First-principles data

We ran r²SCAN+rVV10 with HSE06 band edges on an oxygen interstitial defect in stibnite (antimony trisulfide) (in the growth that favours it most, with chemical potentials relative to the elements of -1.96 eV for O) (remark: a lower state may be missing; not checked against measurements) and found that its formation energy in the +4 charge state with the Fermi level at the valence band maximum is -0.81 eV, its formation energy in the +3 charge state with the Fermi level at the valence band maximum is 0.00 eV, its formation energy in the +2 charge state with the Fermi level at the valence band maximum is 0.33 eV, its formation energy in the +1 charge state with the Fermi level at the valence band maximum is 1.28 eV, its formation energy in the 0 charge state with the Fermi level at the valence band maximum is 1.29 eV and its formation energy in the -1 charge state with the Fermi level at the valence band maximum is 2.59 eV.

We ran r²SCAN+rVV10 on a free-standing (-111) slab of monoclinic (P21/c) ZrO2 with 6 cation layers (bare, doped with 1 Hf for Zr per 44 Å² cell, dopants in the outermost cation layer) (remark: not checked against measurements) and found that its effective coordination number averaged over Hf sites is 6.0, its average length of the bonds formed by hafnium is 2.100 Å, its average Bader charge of Hf is 2.62 e and its change in bond vectors far from the dopant atoms (mean) is 0.00 Å.

We ran B3LYP-D4/C-PCM on the cleavage by aqueous HCl of the Sn–N bond in a Sn(OH)3-NHSn(OH)3 cluster modeling the oxidized surface of tin nitride (3 further explicit waters, etchant at 1 mol/L, its parts already together, a path on which the metal first binds the new group) (remark: this method missed its lab check; the metal has fewer neighbors than in many solids, so may react far more easily than its film; the metal may hold too few waters; ωB97M-V's barriers on metals are below measured ones; forms with a further bridge, which can be much lower, were left out) and found that its ΔG at 25 °C from the lower to the upper of the two points defining the ωB97M-V barrier is 65.9 kJ mol⁻¹.

When a shorted Hf0.5Zr0.5O2-based FeCAP (Pca21 phase, (111) orientation) with Pt(111) electrodes (6 cation planes thick, ordered alloy, fcc Pt strained to fit the film, abrupt single-domain model, polarization counted from cubic fluorite, with Nb in place of all the outermost cations and 1/2 O added for each outermost cation at its top interface) is calculated with TASK on r²SCAN+rVV10 geometries (remark: not checked against measurements; an electrode reconstructed; rough, as the potential in the film isn't linear), the average electron barrier of the two contacts, poled up minus poled down is 0.09 eV.

We ran PBEsol on HSE06 geometries on vanadium substituting for silicon in 4H-silicon carbide (4H polytype, charge 0, spin 1/2, on the quasi-cubic site of Si, about Cs symmetry, nucleus: V with 4 C at 1.95 to 1.99 Å, part of the defect and with the most spin) (remark: a mean over unlike nuclei or directions; not a gapped ground state in this method) and found that its atomic spin population (Voronoi partitioning) is 0.918 electrons.

We ran r²SCAN ΔSCF on r²SCAN+rVV10 geometries on a Hf atom (in ClHf; bonded to Cl, and to 4 O of the surface) of the adsorbed product of the step O-H* + (O)2HfCl2* → (O)3HfCl* + HCl (earlier: HfCl4 binds at O-H and loses Cl as HCl, then the grafted group loses Cl as HCl to another O-H) on (001)-oriented monoclinic HfO2 after surface hydroxylation (7.6 × 10¹⁴ OH/cm² in bridging sites) (coverage 0.95 per nm²) (remark: its lab check passed, but had no case like this; the product may have lower forms; less sure for a transition metal in a compound) and found that its binding energy offset of the hafnium 4f7/2 photoemission peak from the substrate's own peak is -0.35 eV, its Hf 4f7/2 CLS in the initial-state approximation, relative to the substrate peak is -0.62 eV and its Hf 4f7/2 XPS shift due to final-state effects, measured from the substrate's own peak is 0.27 eV.

When a Si atom (bonded to 3 O at 1.63 to 1.65 Å and 1 Si at 2.37 Å; 1.4 Å from the defect's centre; 5.6 Å into the amorphous SiO2 from the interface) at an O vacancy (charge 0; 5.7 Å into the amorphous SiO2 from the interface) in a stack of amorphous InGaZnO4 capped with amorphous SiO2 (model no. 2) is calculated with DFT-HSE06 (remark: one small model of the interface), the ground-state IAO charge of Si is 1.41 e.

When a lone Cu adatom at a square-microfaceted A step on Mg(0001) is calculated with r²SCAN+rVV10 (remark: the adatom is metastable, as it's lower once it enters or rearranges the surface), the E_step − E_terrace (adatom at the lower step edge) is -0.847 eV.

When the aqueous-phase reaction of F⁻ with the hafnium silicate model cluster SiF3–OHf(OH)3 that breaks the Si–O bond (3 further explicit waters, etchant at 1 mol/L, associative path) is calculated with ωB97M-V/C-PCM//B3LYP-D4 (remark: this method missed its lab check; the change with temperature is unreliable; the metal has fewer neighbors than in many solids, so may react far more easily than its film; the metal may hold too few waters; forms with a further bridge, which can be much lower, were left out), the log10 of the pseudo-first-order Eyring rate constant per bond in s⁻¹ at 80 °C and 1 mol/L etchant is 6.1.

We ran DFT-PBEsol on polar orthorhombic (Pca21) ZrO2 with Al on 3.12% of the cation sites and Cl on 1.56% of the anion sites (stress-free, one quasi-random Zr31AlO63Cl cell, uniform polarization reversal with oxygen crossing the cation planes, through Pbcm) (remark: not checked against measurements) and found that its ferroelectric switching barrier is 129.2 meV per formula unit, its total energy change on polarization reversal with the dopant configuration frozen is 0.2 meV per formula unit and its P_sp (half the switching charge along c) is 69.2 μC cm⁻².

We ran DD-r²SCAN on vanadium substituting for aluminum in w-aluminum nitride (in its lowest form at each charge) (remark: not checked against measurements) and found that its lowest eigenvalue of the elastic dipole tensor in charge state 0 (positive for lattice expansion) is 3.1 eV, its intermediate eigenvalue of the elastic dipole tensor in charge state 0 (positive for lattice expansion) is 6.3 eV and its largest principal value of the elastic dipole tensor in charge state 0 (positive for lattice expansion) is 6.3 eV.

When the reaction TiCpCl3* + H* → TiCl3* + CpH* on Al-terminated γ-TiAl(110) precovered with 6.6 H per nm² (1.37 nm² cell) is calculated with RPBE//rev-vdW-DF2 (remark: the layer rearranges into a lower form than its reference; the clean surface's value is doubtful; it binds differently on the clean surface), the transition-state destabilization relative to the clean surface, both energies referenced to the gas (positive = less stable) is -0.15 eV.

When a Cl atom (bonded to 2 La of the surface) of reacted SiH2Cl2 (split into ClH2Si (on La and O) and Cl (on La)) on bare h-La2O3(0001) (coverage 0.83 per nm²) is calculated with r²SCAN on r²SCAN+rVV10 geometries (remark: other products may be lower), the Bader atomic charge q(Cl) in the electronic ground state is -0.78 e.

When InAlP2 (P-4m2) with Zn on 6.25% of the In sites (6.8×10²⁰ cm⁻³) (ordered alloy, periodic array of neutral dopants, at the undoped r2SCAN lattice, no spin-orbit coupling) is calculated with DFT-r2SCAN (remark: not checked against measurements), the E_c(0.21 of Γ→Z) − E_CBM in the undoped host is 0.134 eV, the change on doping in the energy of the conduction valley at 0.21 of the way from Γ to Z relative to the band edge is -0.010 eV, the separation of the R conduction valley above the conduction band edge in the pristine host is 0.267 eV and the Δ(E_R − E_CBM) of the conduction valley at R on doping is -0.013 eV.

When Li at an Mo site in a-MoN (mean over sites) is calculated with RPBE on r²SCAN geometries (remark: not checked against measurements; a learned potential made the glass; only 1 site gave a value; sites were chosen for an easy hop of the host's atom), the attractive interaction energy with a neighbouring Mo vacancy (negative if repulsive) is 0.09 eV.

We ran rev-vdW-DF2 on HfF3(ads) → HfF2(ads) + F(ads) on HfN(100) with mixed Hf/N termination and found that its d(Hf–F) at the transition state for the bond being cleaved is 3.50 Å, its imaginary frequency of the transition state (magnitude, rigid slab) is 81 1/cm, its q_ads(TS), net Bader charge is -1.07 e and its E_ZPE(TS) − E_ZPE(IS) is -0.02 eV.